First-principles data

Ge2BiGaSe5 (space group Cm, no. 8) by PBEsol -> ΔH_f -0.28 eV atom⁻¹
GaTiSc2 (space group P4/mmm, no. 123) by optB86b-vdW -> ΔH_f -0.28 eV atom⁻¹